Compound  Symmetry  Method  Result
SrCaNi(PO4)2  P-1  r2SCAN+U shifted to the HSE06 gap  index of refraction at 589 nm along a principal axis tilted 9° from b 1.68; n at 589 nm along the indicatrix axis 17° from the crystallographic c axis 1.70; n(589 nm) at 28° from the a axis 1.71
Li3AgS2  Ibam  r2SCAN shifted to the HSE06 gap  n_a(589 nm) 2.27; n (E ∥ b, λ = 589 nm) 2.25; c-axis refractive index at 589 nm 2.27
BaCdNiF6  P-31c  r2SCAN+U shifted to the HSE06 gap  n_o(589 nm) 1.51; c-axis refractive index at 589 nm 1.50
SrIn2Te2Se2  Cccm  r2SCAN+rVV10 shifted to the HSE06 gap  n_a(589 nm) 3.16; n (E ∥ b, λ = 589 nm) 3.01; c-axis refractive index at 589 nm 2.65
SrCu2Se2  Fddd  r2SCAN shifted to the HSE06 gap  n_a(589 nm) 3.19; n (E ∥ b, λ = 589 nm) 2.93; c-axis refractive index at 589 nm 3.28
KLiTiO3  Cmcm  r2SCAN shifted to the HSE06 gap  n_a(589 nm) 1.82; n (E ∥ b, λ = 589 nm) 1.92; c-axis refractive index at 589 nm 1.91
Tl2ReCl2F4  C2/m  r2SCAN+rVV10 shifted to the HSE06 gap  n at 589 nm along the indicatrix axis 25° from the crystallographic c axis 1.88; n (E ∥ b, λ = 589 nm) 1.93; n(589 nm) at 22° from the a axis 2.04
NaZn(OH)3·3H2O  P-1  r2SCAN+rVV10 shifted to the HSE06 gap  n(589 nm) at 32° from the a axis 1.50; index of refraction at 589 nm along a principal axis tilted 54° from b 1.52; index of refraction at 589 nm along a principal axis tilted 36° from b 1.53